DFT results

When neutral interstitial O in BiCuTlCl₆ [#5] (27-atom cell) is calculated with HSE06 (remark: doubtful), the computed maximum bandgap in the neighbourhood of the Fermi energy is 2.210 eV. When a (110) film of TiRh2Al3 (about 8 Å thick (on the ordered crystal's own axes), with Co for the outermost Al) is calculated with r2SCAN (remark: doubtful), the magnetization M is 0.50 μ_B/atom. We ran r2SCAN on the (10-10) surface plane of Mg₂K₂Si₂O₇ [#162] (4.4 Å film) and found that its surface energy is 0.96 J/m2. When the (1 1 0) surface plane of GaRu₂V [#225] (4.2 Å film) is calculated with r2SCAN, the surface energy is 2.45 J/m2. When the (110) surface of Pb2Sn2S3Se [P4mm] (14.7 Å film) is calculated with r2SCAN, the surface energy is 0.18 J/m2. When the (0 1 0) surface plane of VNbC [#12] (4.5 Å film) is calculated with HISS, the computed electronic band gap is 0.00 eV. We ran HSE06 on a (010) film of NbHf₃VC₅ (about 9 Å thick (on the ordered crystal's own axes), with Ti for the outermost Nb) and found that its density of states N(E) averaged over approximately E_F ± 0.2 eV is 0.213 states/eV per atom. When PtCoGe₄ [#166] is calculated with PBEsol, the density of states N(E) averaged over approximately E_F ± 0.4 eV is 0.329 states/eV per atom.